Calculated properties

Crystal	System	Theory	d(Ru_ads–Al_surf), shortest [Å]	d(C_ads–Al_surf), shortest [Å]	d(O_ads–Al_surf), shortest [Å]	Longest Ru-C bond length in the adsorbate [Å]	Largest C-C bond length inside the adsorbate [Å]	Longest C-O bond length in the adsorbate [Å]
Ru(dmbd)(CO)3 adsorbed on Al-terminated RuAl(100) precovered with 1.9 CH3CH(CH2)CH3 per nm²	1.61 nm² cell, dmbd: 2,3-dimethylbutadiene	rev-vdW-DF2	2.85	2.05	1.89	2.25	1.50	1.30